Simulation summary

MACE-MPA-0+D3(BJ) (machine-learned potential) predicts that a 2D sheet of SnSiCS (two layers, turned 180°, Sn over Sn) has an interlayer binding energy E_b of the two sheets of 0.241 J m⁻².
SevenNet-0+D3(BJ) (machine-learned potential) predicts that a 2D sheet of ordered In0.5Ga0.5Se0.5Te0.5 (two layers, parallel, Se over a hollow) has an interlayer binding energy E_b of the two sheets of 0.357 J m⁻².
PET-OMat-S+D3(BJ) (machine-learned potential) gives a 2D sheet of BiAsSe2Te (two layers, parallel, Te over Se) an interlayer binding energy E_b of the two sheets of 0.216 J m⁻².
PET-MAD-S 1.6+D3(BJ) (machine-learned potential) predicts that a 2D sheet of BiSbSe2Te (two layers, turned 180°, Se over Te) has an interlayer binding energy E_b of the two sheets of 0.334 J m⁻².
revPBE+D3(BJ) predicts that a 2D sheet of GaSe (gallium selenide) (two layers, parallel, Se over a hollow) has an interlayer binding energy E_b of the two sheets of 0.471 J m⁻².
DFT-LDA predicts that a 2D sheet of C (two layers, parallel, C over a hollow) has an interlayer binding energy E_b of the two sheets of 0.505 J m⁻².
DFT-LDA predicts that a 2D sheet of MoSTe (two layers, parallel, Te over S) has an interlayer binding energy E_b of the two sheets of 0.176 J m⁻².
MACE-MPA-0+D3(BJ) (machine-learned potential) gives a 2D sheet of ZrS2 (zirconium sulfide) (two layers, parallel, S over S) an interlayer binding energy E_b of the two sheets of 0.295 J m⁻².
rev-vdW-DF2 predicts that a 2D sheet of MoSe2 (molybdenum selenide) (two layers, parallel, Se over Se) has an interlayer binding energy E_b of the two sheets of 0.228 J m⁻².
PBE+D3 predicts that a 2D sheet of In2S3 (indium sulfide) (two layers, turned 180°, S over S) has an interlayer binding energy E_b of the two sheets of 0.195 J m⁻².
optB88-vdW predicts that a 2D sheet of ordered In0.5Ga0.5O (two layers, turned 180°, O over a hollow) has an interlayer binding energy E_b of the two sheets of 0.487 J m⁻².
PBE+D3(BJ) predicts that a sheet of Bi2Te2S (two layers, parallel, Te over Te) has an interlayer binding energy E_b of the two sheets of 0.237 J m⁻².
PET-OMat-S+D3(BJ) (machine-learned potential) predicts that a 2D sheet of MoS2 (molybdenum sulfide) (two layers, parallel, S over S) has an interlayer binding energy E_b of the two sheets of 0.350 J m⁻².
rev-vdW-DF2 gives a 2D sheet of MoTe2 (molybdenum telluride) (two layers, parallel, Te over Te) an interlayer binding energy E_b of the two sheets of 0.208 J m⁻².
rev-vdW-DF2 gives a 2D sheet of GeC (two layers, parallel, C over C) an interlayer binding energy E_b of the two sheets of 0.185 J m⁻².
DFT-LDA gives a 2D sheet of ordered GaTe0.5Se0.5 (two layers, turned 180°, Te over Ga) an interlayer binding energy E_b of the two sheets of 0.183 J m⁻².